dissociation of adsorbed HCOOH into adsorbed HCOO and H on CO-precovered Ru(0001) (9.8 CO per nm²), lateral cell area: 1.02 nm² | harmonic transition-state theory on r2SCAN+rVV10//rev-vdW-DF2 (remark: the same calculation in rev-vdW-DF2 missed its lab check on clean surfaces' barriers; any barrier to entering the layer is left out) | log10 of the reaction probability per collision from the gas (300 °C, if the layer doesn't block it): 0.0
the reaction Mo(PhEt)2* → Mo(PhEt)* + PhEt* on Mo(110) precovered with 9.1 H per nm², 1.75 nm² cell, PhEt: ethylbenzene | harmonic transition-state theory on optB88-vdW//rev-vdW-DF2 (remark: the same calculation in rev-vdW-DF2 missed its lab check on clean surfaces' barriers; the path may rise further; any barrier to entering the layer is left out; only an estimate, as no saddle converged; may be too fast, as any rise to the separated fragments isn't counted) | log10 of the reaction probability per collision from the gas (300 °C, if the layer doesn't block it): -0.2